DFT results

Q: What does r²SCAN give for LuCuS2 (Pnma)?
A: The mean on-site interatomic force constant (IFC) for Lu is 135 N/m, the mean on-site interatomic force constant (IFC) for Cu is 51 N/m and the mean on-site interatomic force constant (IFC) for S is 130 N/m.

Q: What does r²SCAN+U+rVV10 give for CoBr2·2H2O (C2/m)?
A: The mean on-site interatomic force constant (IFC) for Co is 136 N/m, the mean on-site interatomic force constant (IFC) for O is 587 N/m, the mean on-site interatomic force constant (IFC) for H is 264 N/m and the mean on-site interatomic force constant (IFC) for Br is 63 N/m.

Task: estimate the r²SCAN+rVV10 result for CaY2Se4 (Imma).
Answer: mean on-site interatomic force constant (IFC) for Ca 78 N/m, mean on-site interatomic force constant (IFC) for Y 127 N/m and mean on-site interatomic force constant (IFC) for Se 95 N/m

Task: estimate the r²SCAN result for Ca2CuRuO6 (P21/c).
Answer: mean on-site interatomic force constant (IFC) for Ca 128 N/m, mean on-site interatomic force constant (IFC) for Cu 209 N/m, mean on-site interatomic force constant (IFC) for Ru 447 N/m and mean on-site interatomic force constant (IFC) for O 169 N/m

Task: estimate the r²SCAN result for CuTi2O5 (C2/c).
Answer: mean on-site interatomic force constant (IFC) for Cu 170 N/m, mean on-site interatomic force constant (IFC) for Ti 357 N/m and mean on-site interatomic force constant (IFC) for O 206 N/m

Q: What does r²SCAN give for Ba3Er2Cu2PtO10 (C2/m)?
A: The mean on-site interatomic force constant (IFC) for Ba is 107 N/m, the mean on-site interatomic force constant (IFC) for Er is 233 N/m, the mean on-site interatomic force constant (IFC) for Cu is 204 N/m, the mean on-site interatomic force constant (IFC) for Pt is 716 N/m and the mean on-site interatomic force constant (IFC) for O is 167 N/m.

Q: What does r²SCAN give for ZnSnF4 (P1)?
A: The mean on-site interatomic force constant (IFC) for Zn is 171 N/m, the mean on-site interatomic force constant (IFC) for Sn is 158 N/m and the mean on-site interatomic force constant (IFC) for F is 94 N/m.

Task: estimate the r²SCAN result for Mg4In2N (I41/amd).
Answer: mean on-site interatomic force constant (IFC) for Mg 81 N/m, mean on-site interatomic force constant (IFC) for In 84 N/m and mean on-site interatomic force constant (IFC) for N 139 N/m

Q: What does r²SCAN+U give for AgCoF5 (C2/c)?
A: The mean on-site interatomic force constant (IFC) for Ag is 212 N/m, the mean on-site interatomic force constant (IFC) for Co is 347 N/m and the mean on-site interatomic force constant (IFC) for F is 116 N/m.

Q: What does r²SCAN give for δ-Ni2Al3?
A: The mean on-site interatomic force constant (IFC) for Ni is 165 N/m and the mean on-site interatomic force constant (IFC) for Al is 144 N/m.

Task: estimate the r²SCAN+U result for Bi2Fe4O9 (Pbam).
Answer: mean on-site interatomic force constant (IFC) for Bi 235 N/m, mean on-site interatomic force constant (IFC) for Fe 287 N/m and mean on-site interatomic force constant (IFC) for O 194 N/m

Q: What does r²SCAN+U give for huntite-type lanthanum ferroborate?
A: The mean on-site interatomic force constant (IFC) for La is 190 N/m, the mean on-site interatomic force constant (IFC) for Fe is 248 N/m, the mean on-site interatomic force constant (IFC) for B is 599 N/m and the mean on-site interatomic force constant (IFC) for O is 325 N/m.

Q: What does r²SCAN give for Hf2NiRuSb2 (I-42d)?
A: The mean on-site interatomic force constant (IFC) for Hf is 189 N/m, the mean on-site interatomic force constant (IFC) for Ni is 137 N/m, the mean on-site interatomic force constant (IFC) for Ru is 240 N/m and the mean on-site interatomic force constant (IFC) for Sb is 185 N/m.

Q: What does r²SCAN give for Fe6AlGe (P4/mmm)?
A: The mean on-site interatomic force constant (IFC) for Fe is 157 N/m, the mean on-site interatomic force constant (IFC) for Al is 162 N/m and the mean on-site interatomic force constant (IFC) for Ge is 156 N/m.

Task: estimate the r²SCAN+U result for RbW3Cl9 (P-3).
Answer: mean on-site interatomic force constant (IFC) for Rb 15 N/m, mean on-site interatomic force constant (IFC) for W 266 N/m and mean on-site interatomic force constant (IFC) for Cl 104 N/m

Q: What does r²SCAN give for Sc6IrO12 (R-3)?
A: The mean on-site interatomic force constant (IFC) for Sc is 234 N/m, the mean on-site interatomic force constant (IFC) for Ir is 733 N/m and the mean on-site interatomic force constant (IFC) for O is 208 N/m.

Q: What does r²SCAN+rVV10 give for C3H9AlO9 (R-3)?
A: The mean on-site interatomic force constant (IFC) for Al is 359 N/m, the mean on-site interatomic force constant (IFC) for H is 225 N/m, the mean on-site interatomic force constant (IFC) for C is 942 N/m and the mean on-site interatomic force constant (IFC) for O is 490 N/m.

Q: What does r²SCAN give for La3Cu3Sb4 (I-43d)?
A: The mean on-site interatomic force constant (IFC) for La is 103 N/m, the mean on-site interatomic force constant (IFC) for Cu is 67 N/m and the mean on-site interatomic force constant (IFC) for Sb is 104 N/m.

Q: What does r²SCAN give for LaSbF8 (P21/m)?
A: The mean on-site interatomic force constant (IFC) for La is 221 N/m, the mean on-site interatomic force constant (IFC) for Sb is 810 N/m and the mean on-site interatomic force constant (IFC) for F is 142 N/m.

Task: estimate the r²SCAN+rVV10 result for Rb2MoS4 (Pnma).
Answer: mean on-site interatomic force constant (IFC) for Rb 28 N/m, mean on-site interatomic force constant (IFC) for Mo 518 N/m and mean on-site interatomic force constant (IFC) for S 138 N/m

Q: What does r²SCAN+rVV10 give for CaSnSe3 (R-3)?
A: The mean on-site interatomic force constant (IFC) for Ca is 75 N/m, the mean on-site interatomic force constant (IFC) for Sn is 136 N/m and the mean on-site interatomic force constant (IFC) for Se is 97 N/m.

Q: What does r²SCAN give for RuAsTe (P21/c)?
A: The mean on-site interatomic force constant (IFC) for Ru is 283 N/m, the mean on-site interatomic force constant (IFC) for As is 206 N/m and the mean on-site interatomic force constant (IFC) for Te is 187 N/m.

Q: What does r²SCAN+U give for BaCo(PO4)2 (R-3)?
A: The mean on-site interatomic force constant (IFC) for Ba is 71 N/m, the mean on-site interatomic force constant (IFC) for Co is 517 N/m, the mean on-site interatomic force constant (IFC) for P is 894 N/m and the mean on-site interatomic force constant (IFC) for O is 331 N/m.

Task: estimate the r²SCAN result for Mn23C6 (Fm-3m).
Answer: mean on-site interatomic force constant (IFC) for Mn 186 N/m and mean on-site interatomic force constant (IFC) for C 146 N/m